| Crystal | Symmetry | Method | Remark | Magnetization M [μB per atom] |
|---|---|---|---|---|
| Pa₃LiO₈ | Pm3̄m, no. 221 | r2SCAN meta-GGA | - | 0.00 |
| ScGaWO6 | C2/c | r2SCAN meta-GGA | - | 0.00 |
| EuGe₁₆Te₃₁ | P1, no. 1 | HSEsol | the magnetic order is undecided | 0.15 |
| Fe7CrMo12O48 | R3 | r2SCAN+U | the magnetic order is undecided | 0.18 |